DFT results

At the r²SCAN+rVV10 level, GeAsPSe glass (atomic ratio Ge:As:P:Se = 16:44:7:33) (remark: a learned potential made the glass) shows a mass per unit volume of 4.449 g/cc, a tensile modulus of 22.8 GPa, a mean coordination number ⟨r⟩ of 2.83, a mean bond length ⟨d⟩ of 2.430 angstrom and an energy of formation ΔEf of -0.00897 eV atom⁻¹. According to r²SCAN with HSE06's shift, In–Mg–Al–O glass (31.8 at.% In, 6.6 at.% Mg, 2.9 at.% Al and 58.7 at.% O) (remark: a learned potential made the glass) has a refractive index at 633 nm of 2.049. According to r²SCAN with HSE06's shift, amorphous As35Sb31Se34 (remark: a learned potential made the glass; this method failed a lab check: Tauc gap, between like materials) has a theoretical Tauc gap of 0.833 eV. At the r²SCAN+rVV10 level, Ga–Zn–Ge–O glass (18.1 at.% Ga, 14.4 at.% Zn, 8.6 at.% Ge and 58.8 at.% O) (remark: a learned potential made the glass) shows a mass per unit volume of 5.114 g/cc, a tensile modulus of 94.4 GPa, an average cation CN of 4.45, a mean bond length ⟨d⟩ of 1.898 angstrom and an energy of formation ΔEf of -1.82 eV atom⁻¹.